First-principles data

orthorhombic BaIn₂ThBr₈ (space group Pmmm); r²SCAN+rVV10; Bader partial charge averaged over Ba sites: 1.58 e; Bader partial charge averaged over In sites: 0.77 e; Bader partial charge averaged over Th sites: 2.47 e; Bader partial charge averaged over Br sites: -0.70 e
hexagonal TbAg₃(CN)₆·3H₂O (space group P6₃/mcm); r²SCAN+rVV10; ΔHf: -0.37 eV atom⁻¹
orthorhombic Gd₂YMg₃Rh₂Pd (space group Amm2); DFT (r2SCAN); ρλ along the worst axis: 28.9 ×10⁻¹⁶ Ω m²
Li5NiCl8 (space group Cmmm); r²SCAN+U; cell volume per atom: 18.8 Å³ per atom